formula & case & theory & remark & result \\
\hline
MoBr$_{2}$ on Mo(110) with 6.2 preadsorbed Br atoms per nm² & periodic surface cell of 1.12 square nanometres & r2SCAN+rVV10//rev-vdW-DF2 & the same calculation in rev-vdW-DF2 missed its lab check on clean surfaces & formation energy referenced to solid Mo and gas-phase HBr and H$_{2}$ -1.46 eV; shift in adsorption energy vs. the clean surface (positive if weaker) 1.99 eV \\
CH$_{3}$CH$_{2}$O adsorbed on the (0001) face of ruthenium after preadsorption of 1.9 C5H4CH3 groups per nm² & periodic surface cell of 1.59 square nanometres & RPBE//rev-vdW-DF2 & the same calculation in rev-vdW-DF2 missed its lab check on clean surfaces & formation energy w.r.t. CH$_{4}$(g) + H$_{2}$O(g) + H$_{2}$(g) 2.07 eV \\
interstitial H atom close to the interface between SiO$_{2}$ and 4H-SiC(1$\bar{1}$00) & 5.6 Å into the 4H-SiC from interface 2, bonded to 1 C at charge +1, bonded to 4 Si at charge -1, Fermi level at the VBM of 4H-SiC, against H2 molecules & HISS & one site in one model; not checked against measurements & defect formation energy in charge state +1 0.37 eV; defect formation energy in charge state 0 3.17 eV; defect formation energy in charge state -1 4.62 eV \\
CHCCHCHCHCCH adsorbed on Rh(100) & - & RPBE//rev-vdW-DF2 & the same calculation in rev-vdW-DF2 missed its lab check & energy of formation from CH$_{4}$(g) and H$_{2}$(g) 7.89 eV \\
adsorbed Ir(CO)$_{3}$ on Ir(100) & - & r2SCAN+rVV10//rev-vdW-DF2 & the same calculation in rev-vdW-DF2 missed its lab check & formation energy relative to Ir(s), CH$_{4}$(g), H$_{2}$O(g) and H$_{2}$(g) 3.26 eV \\
CH$_{2}$CHNCH(ads) on NiAl(100) with Al termination & - & optB88-vdW//rev-vdW-DF2 & the same calculation in rev-vdW-DF2 missed its lab check & formation energy w.r.t. CH$_{4}$(g) + NH$_{3}$(g) + H$_{2}$(g) 2.35 eV \\
CH3CH(CH2)CH3 adsorbed on Al/Cu-terminated θ-CuAl2(101) & - & RPBE//rev-vdW-DF2 & the same calculation in rev-vdW-DF2 missed its lab check & energy of formation from CH$_{4}$(g) and H$_{2}$(g) 3.09 eV \\